DFT results

| Compound | Case | Theory | Remark | Result |
|---|---|---|---|---|
| amorphous In-Ga-Zn oxide (In:Ga:Zn = 3:1:2) | O atom (bonded to 2 In and 1 Zn at 1.90 to 2.05 Å), defect-free, quenched sample 5 | HSE06 on r²SCAN geometries | such values missed their lab check; a learned potential made the glass | ¹⁷O quadrupolar coupling constant C_Q 5.89 MHz |
| InGaZnO4 with an amorphous structure | O atom (bonded to 2 In, 1 Ga and 1 Zn; 2.92 Å from the defect) at an O vacancy holding one H (charge -1; as H on metal; the missing O was bonded to 1 In, 1 Ga and 1 Zn; nearest metals Zn at 2.0 Å, In at 2.1 Å, Ga at 2.2 Å, Ga at 2.6 Å and Ga at 2.9 Å) | r²SCAN | such values missed their lab check; a learned potential made the glass; it may ionize in a larger cell; metals trap two of the electrons, and in HSE06 such forms are almost never as stable as charge +1 | ¹⁷O quadrupolar coupling constant C_Q -1.58 MHz; EFG tensor asymmetry 0.40 |
| amorphous multicomponent oxide with In, Ga and Zn cations in a mole ratio of 2:1:1 | O atom (bonded to 1 In, 1 Ga and 1 Zn; 3.76 Å from the defect) at interstitial H (charge -1; as a hydroxyl; nearest metals Ga at 2.4 Å, Zn at 2.5 Å, In at 2.6 Å, Zn at 2.7 Å and Ga at 3.1 Å) | LAK on r²SCAN geometries | such values missed their lab check; a learned potential made the glass; metals trap two of the electrons, and in HSE06 such forms are almost never as stable as charge +1; includes a lasting rearrangement of the glass | ¹⁷O quadrupolar coupling constant C_Q 4.31 MHz |
| amorphous multicomponent oxide with In, Ga and Zn cations in a mole ratio of 2:1:2 | O atom (bonded to 2 In and 2 Zn; 2.51 Å from the defect) at interstitial H (charge -1; as H on metal; nearest metals Zn at 1.6 Å, In at 2.0 Å, Zn at 2.8 Å, Zn at 3.5 Å and Zn at 3.6 Å) | LAK on r²SCAN geometries | such values missed their lab check; a learned potential made the glass; usually not the lowest form at this charge; the sign means little, as η is near 1 | ¹⁷O quadrupolar coupling constant C_Q 1.82 MHz |
| amorphous indium-gallium oxide (3:1 In:Ga) | O atom (bonded to 3 In; 3.06 Å from the defect) at interstitial H (charge -1; as a hydroxyl; nearest metals In at 2.6 Å, In at 2.6 Å, In at 3.2 Å, Ga at 3.2 Å and In at 3.3 Å) | r²SCAN | such values missed their lab check; a learned potential made the glass; it may ionize in a larger cell; metals trap two of the electrons, and in HSE06 such forms are almost never as stable as charge +1 | ¹⁷O quadrupolar coupling constant C_Q 4.18 MHz; EFG tensor asymmetry 0.18 |
| amorphous indium-zinc oxide (1:1 In:Zn) | O atom (of a hydroxyl; neighbours In at 2.15 Å (which has 6 O), In at 2.16 Å (5 O), In at 2.64 Å (6 O); H at 0.970 Å; 0.97 Å from the defect) at interstitial H (charge +1; as a hydroxyl; nearest metals In at 2.5 Å, In at 2.6 Å, In at 2.9 Å, In at 3.2 Å and Zn at 3.2 Å) | r²SCAN | such values missed their lab check; a learned potential made the glass; includes a lasting rearrangement of the glass | ¹⁷O quadrupolar coupling constant C_Q -6.30 MHz; EFG tensor asymmetry 0.59 |
| amorphous multicomponent oxide with In, Ga and Zn cations in a mole ratio of 4:2:3 | O atom (bonded to 1 Ga and 2 Zn; to 1 Ga and 3 Zn without the defect; 2.93 Å from the defect) at an O vacancy holding two H (charge 0; as two H on metals; the missing O was bonded to 3 In; nearest metals In at 1.9 Å, In at 2.2 Å, In at 2.3 Å, Zn at 2.9 Å and Zn at 3.2 Å) | r²SCAN | such values missed their lab check; a learned potential made the glass | ¹⁷O quadrupolar coupling constant C_Q -3.97 MHz; EFG tensor asymmetry 0.57 |
| amorphous multicomponent oxide with In, Ga and Zn cations in a mole ratio of 1:3:6 | O atom (bonded to 1 In, 2 Ga and 1 Zn at 1.84 to 2.37 Å), defect-free, quenched sample 3 | HSE06 on r²SCAN geometries | such values missed their lab check; a learned potential made the glass | ¹⁷O quadrupolar coupling constant C_Q 3.42 MHz |
| amorphous gallium-zinc oxide (2:1 Ga:Zn) | O atom (bonded to 4 Ga; 3.46 Å from the defect) at an O vacancy holding one H (charge -1; as H on metal; the missing O was bonded to 3 Ga; nearest metals Ga at 1.9 Å, Ga at 1.9 Å, Ga at 2.3 Å, Zn at 3.2 Å and Ga at 3.3 Å) | HSE06 on r²SCAN geometries | such values missed their lab check; a learned potential made the glass; metals trap two of the electrons, and in HSE06 such forms are almost never as stable as charge +1 | ¹⁷O quadrupolar coupling constant C_Q 2.93 MHz |
| amorphous multicomponent oxide with In, Ga and Zn cations in a mole ratio of 5:1:3 | O atom (bonded to 4 In; 3.26 Å from the defect) at an O vacancy (charge +2; the missing O was bonded to 2 In, 1 Ga and 1 Zn; nearest metals In at 2.3 Å, In at 2.3 Å, Zn at 2.5 Å, Ga at 2.9 Å and In at 3.3 Å) | r²SCAN | such values missed their lab check; a learned potential made the glass; the structure isn't a minimum in HSE06; includes a lasting rearrangement of the glass | ¹⁷O quadrupolar coupling constant C_Q -2.70 MHz; EFG tensor asymmetry 0.60 |
| amorphous multicomponent oxide with In, Ga and Zn cations in a mole ratio of 1:1:2 | O atom (bonded to 1 Ga and 3 Zn; 3.73 Å from the defect) at an O vacancy (charge +2; the missing O was bonded to 2 In and 2 Zn; nearest metals In at 2.0 Å, Zn at 2.4 Å, In at 2.5 Å, Zn at 3.2 Å and Zn at 3.3 Å) | HSE06 on r²SCAN geometries | such values missed their lab check; a learned potential made the glass; includes a lasting rearrangement of the glass; the sign means little, as η is near 1 | ¹⁷O quadrupolar coupling constant C_Q -3.07 MHz |
| amorphous indium-zinc oxide (1:3 In:Zn) | O atom (bonded to 3 Zn; 3.81 Å from the defect) at interstitial H (charge -1; as H on metal; nearest metals Zn at 1.7 Å, In at 1.9 Å, Zn at 2.6 Å, Zn at 2.8 Å and Zn at 3.2 Å) | HSE06 on r²SCAN geometries | such values missed their lab check; a learned potential made the glass; usually not the lowest form at this charge | ¹⁷O quadrupolar coupling constant C_Q -2.64 MHz |
| amorphous indium-gallium oxide (1:1 In:Ga) | O atom (bonded to 1 In and 2 Ga at 1.82 to 2.19 Å), defect-free, quenched sample 1 | r²SCAN with semicore states | such values missed their lab check; a learned potential made the glass | ¹⁷O quadrupolar coupling constant C_Q 6.80 MHz |
| amorphous multicomponent oxide with In, Ga and Zn cations in a mole ratio of 10:1:1 | O atom (bonded to 3 In; 3.35 Å from the defect) at interstitial H (charge +1; as a hydroxyl; nearest metals In at 2.6 Å, In at 2.7 Å, In at 2.7 Å, Ga at 2.9 Å and In at 3.0 Å) | r²SCAN | such values missed their lab check; a learned potential made the glass | ¹⁷O quadrupolar coupling constant C_Q 5.91 MHz; EFG tensor asymmetry 0.51 |
| amorphous In-Ga-Zn oxide (In:Ga:Zn = 3:1:1) | O atom (bonded to 3 In and 1 Zn; 2.89 Å from the defect) at interstitial H (charge -1; as H on metal; nearest metals Zn at 1.7 Å, In at 1.9 Å, Zn at 2.5 Å, Ga at 3.0 Å and In at 3.1 Å) | HSE06 on r²SCAN geometries | such values missed their lab check; a learned potential made the glass; usually not the lowest form at this charge | ¹⁷O quadrupolar coupling constant C_Q 3.89 MHz |
| amorphous gallium-zinc oxide (1:2 Ga:Zn) | O atom (bonded to 3 Zn; to 4 Zn without the defect; 3.18 Å from the defect) at an O vacancy (charge +2; the missing O was bonded to 2 Ga and 2 Zn; nearest metals Zn at 1.6 Å, Zn at 2.1 Å, Ga at 2.4 Å, Ga at 2.9 Å and Zn at 3.1 Å) | HSE06 on r²SCAN geometries | such values missed their lab check; a learned potential made the glass; includes a lasting rearrangement of the glass | ¹⁷O quadrupolar coupling constant C_Q 5.28 MHz |
| amorphous multicomponent oxide with In, Ga and Zn cations in a mole ratio of 2:2:1 | O atom (bonded to 3 Ga; 3.12 Å from the defect) at interstitial H (charge -1; as a hydroxyl; nearest metals Ga at 2.4 Å, Zn at 2.6 Å, Zn at 2.6 Å, In at 2.8 Å and Ga at 2.9 Å) | LAK on r²SCAN geometries | such values missed their lab check; a learned potential made the glass; it may ionize in a larger cell; metals trap two of the electrons, and in HSE06 such forms are almost never as stable as charge +1 | ¹⁷O quadrupolar coupling constant C_Q 4.36 MHz |
| Ga2O3 with an amorphous structure | O atom (bonded to 3 Ga; 2.89 Å from the defect) at an O vacancy holding one H (charge +1; as H on metal; the missing O was bonded to 3 Ga; nearest metals Ga at 1.7 Å, Ga at 2.5 Å, Ga at 2.6 Å, Ga at 3.6 Å and Ga at 3.6 Å) | r²SCAN | such values missed their lab check; a learned potential made the glass; includes a lasting rearrangement of the glass | ¹⁷O quadrupolar coupling constant C_Q 6.13 MHz; EFG tensor asymmetry 0.06 |
| In2O3 with an amorphous structure | O atom (bonded to 4 In; 3.59 Å from the defect) at an O vacancy holding one H (charge -1; as H on metal; the missing O was bonded to 3 In; nearest metals In at 1.4 Å, In at 1.9 Å, In at 2.3 Å, In at 3.1 Å and In at 3.8 Å) | HSE06 on r²SCAN geometries | such values missed their lab check; a learned potential made the glass; metals trap two of the electrons, and in HSE06 such forms are almost never as stable as charge +1 | ¹⁷O quadrupolar coupling constant C_Q 2.58 MHz |
| amorphous indium-zinc oxide (5:1 In:Zn) | O atom (bonded to 3 In; 3.49 Å from the defect) at interstitial H (charge +1; as a hydroxyl; nearest metals In at 2.4 Å, Zn at 2.5 Å, In at 2.6 Å, Zn at 2.9 Å and In at 3.2 Å) | r²SCAN | such values missed their lab check; a learned potential made the glass | ¹⁷O quadrupolar coupling constant C_Q 4.48 MHz; EFG tensor asymmetry 0.08 |
| amorphous In-Ga-Zn oxide (In:Ga:Zn = 5:1:6) | O atom (bonded to 1 Ga and 2 Zn; 3.14 Å from the defect) at interstitial H (charge -1; as H on metal; nearest metals Zn at 1.7 Å, In at 2.0 Å, In at 2.8 Å, In at 3.0 Å and Zn at 3.1 Å) | LAK on r²SCAN geometries | such values missed their lab check; a learned potential made the glass; usually not the lowest form at this charge | ¹⁷O quadrupolar coupling constant C_Q 3.71 MHz |
| amorphous multicomponent oxide with In, Ga and Zn cations in a mole ratio of 1:2:1 | O atom (bonded to 3 In and 1 Zn; 3.38 Å from the defect) at an O vacancy holding one H (charge -1; as H on metal; the missing O was bonded to 3 Ga; nearest metals In at 1.6 Å, Zn at 1.7 Å, In at 2.6 Å, Ga at 2.7 Å and Zn at 3.9 Å) | HSE06 on r²SCAN geometries | such values missed their lab check; a learned potential made the glass; metals trap two of the electrons, and in HSE06 such forms are almost never as stable as charge +1 | ¹⁷O quadrupolar coupling constant C_Q -2.51 MHz |
| amorphous indium-zinc oxide (1:2 In:Zn) | O atom (bonded to 3 In and 1 Zn; 3.79 Å from the defect) at an O vacancy (charge 0; the missing O was bonded to 3 In and 1 Zn; nearest metals In at 1.2 Å, Zn at 2.1 Å, In at 2.3 Å, In at 3.1 Å and In at 3.2 Å) | r²SCAN | such values missed their lab check; a learned potential made the glass; the structure isn't a minimum in HSE06 | ¹⁷O quadrupolar coupling constant C_Q 4.95 MHz; EFG tensor asymmetry 0.12 |
| amorphous multicomponent oxide with In, Ga and Zn cations in a mole ratio of 4:1:1 | O atom (bonded to 3 In and 1 Zn; 3.42 Å from the defect) at an O vacancy holding one H (charge -1; as H on metal; the missing O was bonded to 3 In and 1 Zn; nearest metals Ga at 1.7 Å, In at 1.7 Å, In at 2.5 Å, In at 2.9 Å and Zn at 3.2 Å) | HSE06 on r²SCAN geometries | such values missed their lab check; a learned potential made the glass; metals trap two of the electrons, and in HSE06 such forms are almost never as stable as charge +1 | ¹⁷O quadrupolar coupling constant C_Q 2.22 MHz |
| amorphous multicomponent oxide with In, Ga and Zn cations in a mole ratio of 2:3:1 | O atom (bonded to 2 In and 1 Ga; 2.26 Å from the defect) at an O vacancy (charge +2; the missing O was bonded to 2 In, 1 Ga and 1 Zn; nearest metals Ga at 1.7 Å, Zn at 2.1 Å, In at 2.4 Å, In at 2.5 Å and In at 3.5 Å) | HSE06 on r²SCAN geometries | such values missed their lab check; a learned potential made the glass; includes a lasting rearrangement of the glass | ¹⁷O quadrupolar coupling constant C_Q 6.05 MHz |